Simulation summary

- the aqueous cleavage of the Si-H bond of Si(AsH2)(SiH3)(OH)-H (a cluster model of silicon with arsenic) by F⁻, 3 further explicit waters, etchant at 1 mol/L, associative path: PBE0-D3(BJ)/SMD//B3LYP-D4 (remark: this method missed its lab check) free energy of the pre-reaction complex with respect to the isolated reactants at 25 °C 17.0 kJ mol⁻¹, relative Gibbs energy of TS1 (Si-F formation, 25 °C, separated reactants taken as zero) 47.6 kJ mol⁻¹, Gibbs free energy at 25 °C of adduct intermediate Int1 referenced to the infinitely separated reactants 28.7 kJ mol⁻¹, ΔG(isolated reactants → transition state 2) for cleavage of the Si–H bond at 25 °C 85.1 kJ mol⁻¹, Gibbs energy of the 2nd intermediate with respect to the infinitely separated reactants at 25 °C (bond ruptured, new group attached to the centre) 59.8 kJ mol⁻¹, Gibbs energy ΔG of the post-reactive complex relative to the reactants at infinite separation (25 °C) -36.4 kJ mol⁻¹
- aqueous conversion of [VO(H2O2)(O2)2]⁻ (roughly pentagonal pyramidal, singlet, ligand bound by 4 O and 1 OH, protonated at O and coordinated O) to [VO(HO2)2(O2)]⁻ (square pyramidal, singlet, ligand bound by 4 O, protonated at O ×2), balanced by liquid water; ligand, in any protonation state: peroxide: ωB97M-V/SMD//B3LYP-D4 with no outer waters (remark: not checked against measurements) standard Gibbs free energy change at 25 °C 0.5 kJ mol⁻¹
- am-Ga<sub>2</sub>O<sub>3</sub>, O atom (bonded to 3 Ga at 1.85 to 1.88 Å), defect-free quenched configuration #3: LAK on r²SCAN geometries (remark: such values missed their lab check; a learned potential made the glass) ¹⁷O quadrupole coupling constant (C_Q) 5.46 MHz
- layered hexagonal GaN co-doped with 8.33 cat% Ca and 8.33 cat% Ti, held flat, cell and ions relaxed to zero stress, single Ga<sub>40</sub>Ca<sub>4</sub>Ti<sub>4</sub>N<sub>48</sub> SQS cell: r²SCAN+rVV10 average effective coordination number of Ga 3.8, d<sub>mean</sub>(Ga), bond length 1.969 Å, average effective coordination number of Ca 4.7, d<sub>mean</sub>(Ca), bond length 2.250 Å, average effective coordination number of Ti 4.4, d<sub>mean</sub>(Ti), bond length 1.991 Å
- AlNi (Pm-3m, no. 221), APB on (110), 1/2[1-11] shift plus lateral slip off the ideal position, compressed 3% perpendicular to the plane, including work done against that constant load: LDA on r²SCAN geometries (remark: the same calculation in r2SCAN missed its lab check) planar fault energy 636 mJ/m²
- amorphous HfO<sub>2</sub> surface with an OH density of 6.7 nm⁻², inhibitor layer of (dimethylamino)trimethylsilane (bound by SiMe3(NMe2) + H* → SiC3H9* + C2H7N), slab cell with a surface area of 1.19 nm²: ωB97M-V//r²SCAN+rVV10 (remark: r2SCAN+rVV10 missed its lab check on layers' densities and losses; one patch of a glass that a learned potential made; sensitive to the site) coverage-dependent reaction energy per added molecule (0 to 0.8 molecules per nm²) -1.03 eV, coverage-dependent reaction energy per added molecule (0.8 to 1.7 molecules per nm²) -1.09 eV, coverage-dependent reaction energy per added molecule (1.7 to 2.5 molecules per nm²) -0.76 eV, coverage-dependent reaction energy per added molecule (2.5 to 3.3 molecules per nm²) -0.59 eV
- CHCHCCHCH* → CHCHC* + C<sub>2</sub>H<sub>2</sub>* step on the Ni-terminated (100) facet of δ-Ni<sub>2</sub>Si, indexed with b < a < c: optB88-vdW//rev-vdW-DF2 (remark: the same calculation in rev-vdW-DF2 missed its lab check) forward barrier E<sub>a</sub>,fwd, referenced to the adsorbed reactant 1.46 eV
- gas-phase dissociative electron attachment e⁻ + WCl5(NHMe) → WCl4(NHMe)⁻ + Cl: r²SCAN-D4//ωB97X-D3(BJ) (remark: not checked against measurements) thermochemical reaction threshold ΔE(0 K) -0.32 eV